Calculations on monoclinic Fe₂VO₅ in C2/c, monoclinic with r2SCAN+U yield a largest atomic magnetic moment of 3.86 μB, a net magnetization of 0.00 T and an energy by which FM order is favored over the best competing order of -101 meV per magnetic atom.